DFT results

Within GGA-PBE, H substituting for O (next to 1 Ti) in tetragonal PbTiO3 (P4mm) (16.7% H) (remark: doubtful: the moment doesn't fit the electron count, so bands are partly filled on this k-mesh) is found to have a theoretical maximum gap around the Fermi energy of 1.302 eV and a theoretical ε(lowest unoccupied) − ε(highest occupied) of 0.000 eV.
Within rev-vdW-DF2, the LiSc<sub>2</sub>Ga<sub>2</sub>(100) surface (P4/mbm) (6.9 Å thin film) is found to have a density of states N(E) averaged over approximately E<sub>F</sub> ± 0.2 eV of 1.214 states/eV per atom.
Within GGA-PBEsol, S<sub>P</sub> in Ga<sub>2</sub>Al<sub>2</sub>N<sub>3</sub>P (P3m1) (sublattice concentration 1/4) is found to have an a-axis length of 3.301 Å, a cell length c of 11.02 Å, an average nearest-neighbor distance at the 4-coordinate dopant site of 2.306 Å and a relative change in mean atomic volume of 0.491 %.
Within HSE06@PBE, neutral V<sub>Te</sub> in WMoSe<sub>3</sub>Te (P3m1) (24-atom simulation cell) is found to have a theoretical maximum gap around the Fermi energy of 1.111 eV and a theoretical ε(lowest unoccupied) − ε(highest occupied) of 1.111 eV.
Within GGA-PBE, NaGa<sub>3</sub> (Fm-3m) (remark: doubtful) is found to have a density of states N(E) averaged over approximately E<sub>F</sub> ± 0.4 eV of 0.304 states/eV per atom.
ZrSn<sub>3</sub>S<sub>8</sub> (P-3m1) was studied in DFT-LDA, where its V/N equals 21 Å^3/atom.
Au was studied in GGA-PBE (remark: doubtful), where its density of states N(E) averaged over approximately E<sub>F</sub> ± 0.4 eV equals 0.341 states/eV per atom.
Within optB86b-vdW, In<sub>4</sub>Te<sub>3</sub> (R-3m) is found to have a density of states N(E) averaged over approximately E<sub>F</sub> ± 0.4 eV of 0.436 states/eV per atom.